First-principles data

monoclinic SrV$_{2}$O$_{5}$ (P2$_{1}$/m), $\mathrm{Y_{Sr}}$, substituted fraction x = 1/4
functional: HSE
remark: doubtful
net spin magnetisation per cell: 0.000 μB
largest atomic spin magnetic moment: 1.246 μB

Fe3Pd13 (Amm2), Cu substituting for Pd (site 3 of 7), 1 in 26
functional: GGA-PBEsol
remark: doubtful
net spin magnetisation per cell: 27.52 μB

Ba3SrTa2O9 (P-3m1), C substituting for O (6-fold site), 3.7% C
functional: MGGAC
net spin magnetisation per cell: 2.005 μB

rhombohedral Cd$_{2}$Zn$_{3}$SSe$_{4}$ (R3m), $\mathrm{V_{Zn}}^{0}$ (site 1 of 3), supercell size: 30 atoms
functional: GGA-PBEsol
remark: doubtful
net spin magnetisation per cell: 0.221 μB
largest atomic spin magnetic moment: 0.033 μB

KCaCl3 (Cmcm), neutral Ca vacancy, 30-atom cell
functional: B3PW91
net spin magnetisation per cell: 2 μB

scheelite CaWO$_{4}$, $\mathrm{Au_{W}}$, substituted fraction x = 1/8
functional: r²SCAN
net spin magnetisation per cell: 3 μB
largest atomic spin magnetic moment: 0.625 μB

In6N4PAs (P3m1), neutral As-on-In antisite (site 5 of 6), 36-atom cell
functional: MS1
remark: doubtful
net spin magnetisation per cell: 0.248 μB
largest atomic spin magnetic moment: 0.038 μB

CdI2, Ag substituting for Cd in a sheet, 1 in 16
functional: r2SCAN+rVV10
net spin magnetisation per cell: 1 μB
largest atomic spin magnetic moment: 0.175 μB